{"formula": "clean AlSb(110) surface", "case": "reaction P2(g) → P2* (adsorption of a growth species), 1.61 nm² cell", "xc": "r²SCAN+rVV10", "remark": "not checked against measurements; includes a rearrangement of the surface", "adsorption energy (negative if bound) [eV]": -1.36}
{"formula": "O adatom on the mixed Si/Ti-terminated TiSi(210) surface", "case": "axes b < c < a, 1.0 O atoms/nm², most stable site", "xc": "RPBE on rescaled rev-vdW-DF2 geometries", "remark": "the same calculation in rev-vdW-DF2 missed its lab check on pure metals", "adsorption energy (O taken from gaseous H2O minus H2, negative if exothermic) [eV]": -1.22}
{"formula": "H adatom on the mixed Al/Ru-terminated RuAl(110) surface", "case": "1.3 H atoms/nm², most stable site", "xc": "rev-vdW-DF2", "remark": "this method missed its lab check on pure metals", "adsorption energy (H taken from gaseous ½ H2, negative if exothermic) [eV]": -0.67}
{"formula": "H-covered InN(000-1)", "case": "reaction GaCl(g) → GaCl* (adsorption of a growth species), H on three top atoms in four, 1.30 nm² cell", "xc": "r²SCAN+rVV10", "remark": "not checked against measurements", "adsorption energy (negative if bound) [eV]": -1.81}